Computed values

Calculations on HfZrTi2Si8 [Amm2, no. 38] (-1% biaxial strain in the (001) plane) with DFT-PBEsol yield a calculated bandgap energy of 0.0 eV.
With vdW-DF-C09, we obtain for rutile iridium oxide a calculated bandgap energy of 0.0 eV. Measurements on IrO2 (P42/mnm) find a band gap of 0 eV (rutile, metallic, no gap).
Calculations on barium titanate [Pm-3m, no. 221] (on the lattice of BaZrO3) with GW (G0W0 from PBEsol) yield a calculated bandgap energy of 2.6 eV. In experiments on unstrained BaTiO3 (Pm-3m), the band gap is 3.41 eV (thermal gap from high-temperature equilibrium conductivity (above 600 C), conductivity minimum vs PO2).
With DFT-PBE, we obtain for RuCu2Co2 [I4/mmm, no. 139] a calculated bandgap energy of 0.0 eV.
With DFT-PBE, we obtain for CoNi3Al4 [R-3m, no. 166] (+1.5% biaxial strain in the (0001) plane) a calculated bandgap energy of 0.0 eV.
Calculations on boron nitride [Fmm2, no. 42] with DFT (LDA) yield a calculated bandgap energy of 3.2 eV. As measured, BN (phase not stated) has a band gap of 6.4 eV (300 K, indirect).
Calculations on GaAl2As3 [P3m1, no. 156] with HSE06@PBE yield a calculated bandgap energy of 1.7 eV.
Calculations on Sn2HfRuO6 [P4/mmm, no. 123] (on the lattice of Sn2HfZrO6) with DFT-HSE06 yield a calculated bandgap energy of 0.0 eV.
Calculations on Ni3Pb2S2 [R-3m] (+3% biaxial strain in the (0001) plane, other dimensions held) with SCAN yield a calculated bandgap energy of 0.0 eV.
With DFT-r2SCAN, we obtain for CdIn2SnSb4 [Cm, no. 8] a calculated bandgap energy of 0.0 eV.
Calculations on Bi2Sb2Se3Te3 [Cm, no. 8] (+3% biaxial strain in the (001) plane) with r2SCAN+rVV10 yield a calculated bandgap energy of 0.2 eV.
With DFT (LDA), we obtain for CuPt-ordered InGaP2 [R3m, no. 160] (+1.5% biaxial strain in the (0001) plane) a calculated bandgap energy of 0.6 eV. Measurements on unstrained InGaP2 (CuPt-ordered, R3m) find a band gap of 1.8 eV (298 K, approximate, spontaneously ordered sample).
Calculations on calcium fluoride [Fm-3m, no. 225] (+2.4% biaxial strain in the (001) plane) with GW (G0W0 from PBE) yield a calculated bandgap energy of 10.2 eV. As measured, unstrained CaF2 (Fm-3m) has a band gap of 12.6 eV.
With DFT-PBEsol, we obtain for SrPd2AsBi [I4mm, no. 107] (on the lattice of SrPd2AsSb) a calculated bandgap energy of 0.0 eV.
Calculations on cubic strontium zirconate with DFT-PBEsol yield a calculated bandgap energy of 3.3 eV.
Calculations on Sr2HfSnO6 [I4/m, no. 87] (+2% uniaxial strain along [110], other dimensions held) with HSE06@PBE yield a calculated bandgap energy of 6.1 eV.
Calculations on a 2D slab of TiSn2Se6 (-1.5% uniaxial strain along a shortest lattice vector) with DFT-PBE yield a calculated bandgap energy of 0.0 eV.
With DFT (LDA), we obtain for Ba2SrTi3O9 [Cmm2, no. 35] (-3.6% biaxial strain in the (010) plane, other dimensions held) a calculated bandgap energy of 1.7 eV.
With PBE+D3(BJ), we obtain for BaSr2MgGe2O8 [P-3m1, no. 164] (-3% biaxial strain in the (0001) plane) a calculated bandgap energy of 3.8 eV.
With PBE0@PBE, we obtain for PbZnS2 [P-4m2] a calculated bandgap energy of 1.9 eV.
With HSE06@PBE, we obtain for BaGeCl4 [P4/nmm, no. 129] a calculated bandgap energy of 4.0 eV.
With DFT-PBEsol, we obtain for a sheet of HfSSe (+2% biaxial strain in its plane) a calculated bandgap energy of 0.8 eV.
With HSE06@PBE, we obtain for ZrSi2O6 [C222, no. 21] a calculated bandgap energy of 6.8 eV.
Calculations on Sr2PbZrO6 [P4/mmm, no. 123] with HSE06@PBE yield a calculated bandgap energy of 1.9 eV.
With r2SCAN+D3(BJ), we obtain for Hf3ZrSe8 [P-1, no. 2] a calculated bandgap energy of 0.7 eV.
Calculations on LaYTa2O8 [P2, no. 3] with PBE0@PBE yield a calculated bandgap energy of 6.6 eV.
With DFT-PBE, we obtain for a 2D slab of W2S3Se a calculated bandgap energy of 1.7 eV.
Calculations on ZrTiCl8 [P2, no. 3] (+0.5% biaxial strain in the (001) plane) with PBE+D3(BJ) yield a calculated bandgap energy of 2.4 eV.
Calculations on Sn2PbSi [Pmm2, no. 25] (-1.5% biaxial strain in the (001) plane) with DFT-PBE yield a calculated bandgap energy of 0.0 eV.
With GLLB-SC, we obtain for sphalerite zinc telluride (+2% biaxial strain in the (111) plane, other dimensions held) a calculated bandgap energy of 1.4 eV. As measured, unstrained ZnTe (cubic, F-43m) has a band gap of 2.26 eV (300 K).
With DFT-r2SCAN, we obtain for SiGe3O8 [C2, no. 5] (+3% uniaxial strain along [100], other dimensions held) a calculated bandgap energy of 4.6 eV.
Calculations on In3Ga2AlP6 [P3m1] with DFT-HSE06 yield a calculated bandgap energy of 1.6 eV.